crystal & case & method & remark & result \\
\hline
insertion channel of the gas-phase SiCl2 + MoO2I2 reaction leading to MoO2(SiCl2I)I & - & transition-state theory with Eckart tunneling on PBE0-D3(BJ)//ωB97X-D3(BJ) & the same calculation in ωB97M-V missed its lab check on rates; a lower saddle may exist; overstated, as the saddle lies below the reactants; may be far slower at low pressure & log10 k at 100 °C (high-pressure limit, k in cm³ molecule⁻¹ s⁻¹) -9.6; log10 k at 200 °C (high-pressure limit, k in cm³ molecule⁻¹ s⁻¹) -9.6; log10 k at 300 °C (high-pressure limit, k in cm³ molecule⁻¹ s⁻¹) -9.5; log10 k at 400 °C (high-pressure limit, k in cm³ molecule⁻¹ s⁻¹) -9.6 \\
the gas-phase protolysis ZrF4 + HI → ZrF3I + HF & - & transition-state theory with Eckart tunneling on PBE0-D3(BJ)//ωB97X-D3(BJ) & the same calculation in ωB97M-V missed its lab check on rates & log10 k at 100 °C (high-pressure limit, k in cm³ molecule⁻¹ s⁻¹) -16.5; log10 k at 200 °C (high-pressure limit, k in cm³ molecule⁻¹ s⁻¹) -15.6; log10 k at 300 °C (high-pressure limit, k in cm³ molecule⁻¹ s⁻¹) -15.1; log10 k at 400 °C (high-pressure limit, k in cm³ molecule⁻¹ s⁻¹) -14.7 \\
insertion channel of the gas-phase SiH2 + SiHCl3 reaction leading to SiH3SiCl3 & - & transition-state theory with Eckart tunneling on CCSD(T)//ωB97X-D3(BJ) & the same calculation in ωB97M-V missed its lab check on rates; part of the path wasn't followed, so the barrier may be higher; overstated, as the saddle lies below the reactants; may be far slower at low pressure & log10 k at 100 °C (high-pressure limit, k in cm³ molecule⁻¹ s⁻¹) -12.0; log10 k at 200 °C (high-pressure limit, k in cm³ molecule⁻¹ s⁻¹) -12.2; log10 k at 300 °C (high-pressure limit, k in cm³ molecule⁻¹ s⁻¹) -12.4; log10 k at 400 °C (high-pressure limit, k in cm³ molecule⁻¹ s⁻¹) -12.4 \\
reaction of IrCl(CO)3 with SiH4 to form Ir(SiH3)(CO)3 and HCl in the gas phase & - & transition-state theory with Eckart tunneling on r2SCAN-D4//ωB97X-D3(BJ) & not checked against measurements & log10 k at 100 °C (high-pressure limit, k in cm³ molecule⁻¹ s⁻¹) -20.3; log10 k at 200 °C (high-pressure limit, k in cm³ molecule⁻¹ s⁻¹) -18.8; log10 k at 300 °C (high-pressure limit, k in cm³ molecule⁻¹ s⁻¹) -17.7; log10 k at 400 °C (high-pressure limit, k in cm³ molecule⁻¹ s⁻¹) -17.0 \\
gas-phase ligand-exchange reaction MoO2I2 + Zn(C2H5)2 → MoO2(C2H5)I + Zn(C2H5)I & - & transition-state theory with Eckart tunneling on r2SCAN-D4//ωB97X-D3(BJ) & not checked against measurements & log10 k at 100 °C (high-pressure limit, k in cm³ molecule⁻¹ s⁻¹) -16.5; log10 k at 200 °C (high-pressure limit, k in cm³ molecule⁻¹ s⁻¹) -16.5; log10 k at 300 °C (high-pressure limit, k in cm³ molecule⁻¹ s⁻¹) -16.5; log10 k at 400 °C (high-pressure limit, k in cm³ molecule⁻¹ s⁻¹) -16.4 \\
gas-phase ligand-exchange reaction SiH(CH3)3 + SiH2Cl2 → SiCl(CH3)3 + SiH3Cl & - & transition-state theory with Eckart tunneling on r2SCAN-D4//ωB97X-D3(BJ) & not checked against measurements & log10 k at 100 °C (high-pressure limit, k in cm³ molecule⁻¹ s⁻¹) -33.8; log10 k at 200 °C (high-pressure limit, k in cm³ molecule⁻¹ s⁻¹) -29.6; log10 k at 300 °C (high-pressure limit, k in cm³ molecule⁻¹ s⁻¹) -26.9; log10 k at 400 °C (high-pressure limit, k in cm³ molecule⁻¹ s⁻¹) -25.0 \\
the gas-phase oxygen transfer Ni(CO)3 + N2O → NiO(CO)3 + N2 & - & transition-state theory with Eckart tunneling on PW6B95-D3(BJ)//ωB97X-D3(BJ) & the same calculation in ωB97M-V missed its lab check on rates; needs a change of spin, so may be far slower; a far lower saddle may exist; a path in another spin may be far faster & base-10 logarithm of the bimolecular rate constant in cm³ molecule⁻¹ s⁻¹ for the triplet path at 100 °C in the high-pressure limit -39.5; base-10 logarithm of the bimolecular rate constant in cm³ molecule⁻¹ s⁻¹ for the triplet path at 200 °C in the high-pressure limit -33.7; base-10 logarithm of the bimolecular rate constant in cm³ molecule⁻¹ s⁻¹ for the triplet path at 300 °C in the high-pressure limit -29.9; base-10 logarithm of the bimolecular rate constant in cm³ molecule⁻¹ s⁻¹ for the triplet path at 400 °C in the high-pressure limit -27.2 \\
gas-phase reaction between MoO2F2 and atomic H yielding MoO2F and HF by abstraction & - & transition-state theory with Eckart tunneling on CCSD(T)//ωB97X-D3(BJ) & not checked against measurements; its basis overbinds saddles with such heavy atoms, so the barrier is probably too low & log10 k at 100 °C (high-pressure limit, k in cm³ molecule⁻¹ s⁻¹) -19.1; log10 k at 200 °C (high-pressure limit, k in cm³ molecule⁻¹ s⁻¹) -17.4; log10 k at 300 °C (high-pressure limit, k in cm³ molecule⁻¹ s⁻¹) -16.2; log10 k at 400 °C (high-pressure limit, k in cm³ molecule⁻¹ s⁻¹) -15.3 \\
gas-phase ligand exchange Si(CH3)3(N(CH3)2) + AlCl3 → SiCl(CH3)3 + Al(N(CH3)2)Cl2 & - & transition-state theory with Eckart tunneling on PW6B95-D3(BJ)//ωB97X-D3(BJ) & not checked against measurements; overstated, as the saddle lies below the reactants; the pair may be trapped as a complex & log10 k at 100 °C (high-pressure limit, k in cm³ molecule⁻¹ s⁻¹) -14.5; log10 k at 200 °C (high-pressure limit, k in cm³ molecule⁻¹ s⁻¹) -14.9; log10 k at 300 °C (high-pressure limit, k in cm³ molecule⁻¹ s⁻¹) -15.2; log10 k at 400 °C (high-pressure limit, k in cm³ molecule⁻¹ s⁻¹) -15.3 \\
gas-phase reaction MoO2Br2 + SiH3NHSiH3 → MoO2(N(SiH3)2)Br + HBr & second reactant: a molecular model of an imide bridge; surface modeled: silicon nitride & transition-state theory with Eckart tunneling on PBE0-D3(BJ)//ωB97X-D3(BJ) & not checked against measurements & log10 k at 100 °C (high-pressure limit, k in cm³ molecule⁻¹ s⁻¹) -23.7; log10 k at 200 °C (high-pressure limit, k in cm³ molecule⁻¹ s⁻¹) -22.0; log10 k at 300 °C (high-pressure limit, k in cm³ molecule⁻¹ s⁻¹) -20.8; log10 k at 400 °C (high-pressure limit, k in cm³ molecule⁻¹ s⁻¹) -20.0 \\
gas-phase ligand-exchange reaction TaF5 + SiH2Cl2 → TaClF4 + SiH2ClF & - & transition-state theory with Eckart tunneling on ωB97M-V//ωB97X-D3(BJ) & not checked against measurements & log10 k at 100 °C (high-pressure limit, k in cm³ molecule⁻¹ s⁻¹) -19.1; log10 k at 200 °C (high-pressure limit, k in cm³ molecule⁻¹ s⁻¹) -18.2; log10 k at 300 °C (high-pressure limit, k in cm³ molecule⁻¹ s⁻¹) -17.5; log10 k at 400 °C (high-pressure limit, k in cm³ molecule⁻¹ s⁻¹) -17.0 \\
gas-phase reaction Al(CH3)3 + HOSiH2OSiH2OH → Al(OSiH2OSiH2OH)(CH3)2 + CH4 & second reactant: a molecular model of a pair of neighbouring silanols; surface modeled: silica & transition-state theory with Eckart tunneling on r2SCAN-D4//ωB97X-D3(BJ) & not checked against measurements; a proton relay through the neighboring OH wasn't searched, and can be far lower; overstated, as the saddle lies below the reactants & log10 k at 100 °C (high-pressure limit, k in cm³ molecule⁻¹ s⁻¹) -10.8; log10 k at 200 °C (high-pressure limit, k in cm³ molecule⁻¹ s⁻¹) -11.8; log10 k at 300 °C (high-pressure limit, k in cm³ molecule⁻¹ s⁻¹) -12.4; log10 k at 400 °C (high-pressure limit, k in cm³ molecule⁻¹ s⁻¹) -12.9 \\
gas-phase oxidative addition Ru(chd)(CO)2 + SiH2Cl2 → Ru(SiH2Cl)(chd)Cl(CO)2 & chd: 1,3-cyclohexadiene & transition-state theory with Eckart tunneling on r2SCAN-D4//ωB97X-D3(BJ) & the same calculation in ωB97M-V missed its lab check on rates; part of the path wasn't followed, so the barrier may be higher; overstated, as the saddle lies below the reactants; may be far slower at low pressure & log10 k at 100 °C (high-pressure limit, k in cm³ molecule⁻¹ s⁻¹) -14.8; log10 k at 200 °C (high-pressure limit, k in cm³ molecule⁻¹ s⁻¹) -15.1; log10 k at 300 °C (high-pressure limit, k in cm³ molecule⁻¹ s⁻¹) -15.2; log10 k at 400 °C (high-pressure limit, k in cm³ molecule⁻¹ s⁻¹) -15.3 \\
gas-phase reaction MoCl5 + cyclo[OSiH2OSiH2] → Mo(OSiH2OSiH2Cl)Cl4 & second reactant: a molecular model of a siloxane ring of two Si; surface modeled: silica & transition-state theory with Eckart tunneling on ωB97M-V//ωB97X-D3(BJ) & not checked against measurements; overstated, as the saddle lies below the reactants & log10 k at 100 °C (high-pressure limit, k in cm³ molecule⁻¹ s⁻¹) -10.0; log10 k at 200 °C (high-pressure limit, k in cm³ molecule⁻¹ s⁻¹) -10.9; log10 k at 300 °C (high-pressure limit, k in cm³ molecule⁻¹ s⁻¹) -11.6; log10 k at 400 °C (high-pressure limit, k in cm³ molecule⁻¹ s⁻¹) -12.0 \\
reaction of Zn(C2H5)2 with Si2H6 to form Zn(C2H5)(SiH3) and SiH3CH2CH3 in the gas phase & - & transition-state theory with Eckart tunneling on PBE0-D3(BJ)//ωB97X-D3(BJ) & not checked against measurements & log10 k at 100 °C (high-pressure limit, k in cm³ molecule⁻¹ s⁻¹) -32.5; log10 k at 200 °C (high-pressure limit, k in cm³ molecule⁻¹ s⁻¹) -28.8; log10 k at 300 °C (high-pressure limit, k in cm³ molecule⁻¹ s⁻¹) -26.4; log10 k at 400 °C (high-pressure limit, k in cm³ molecule⁻¹ s⁻¹) -24.6 \\
gas-phase H2 activation by RhH(CO)3 through oxidative addition to yield RhH3(CO)3 & - & transition-state theory with Eckart tunneling on PW6B95-D3(BJ)//ωB97X-D3(BJ) & the same calculation in ωB97M-V missed its lab check on rates; a lower saddle may exist; overstated, as the saddle lies below the reactants; may be far slower at low pressure & log10 k at 100 °C (high-pressure limit, k in cm³ molecule⁻¹ s⁻¹) -15.4; log10 k at 200 °C (high-pressure limit, k in cm³ molecule⁻¹ s⁻¹) -14.7; log10 k at 300 °C (high-pressure limit, k in cm³ molecule⁻¹ s⁻¹) -14.2; log10 k at 400 °C (high-pressure limit, k in cm³ molecule⁻¹ s⁻¹) -13.9 \\